{"compound": "CaTi2ZrO6", "space_group": "Fm-3m", "method": "SevenNet-l3i5 (machine-learned potential)", "bulk modulus B [GPa]": 180}
{"compound": "Heusler FeCo2Si", "method": "PBE", "remark": "doubtful", "density of states N(E) averaged over approximately E_F ± 0.2 eV [states/eV per atom]": 0.815, "spin polarisation of the electronic states near the Fermi level [%]": -55.42}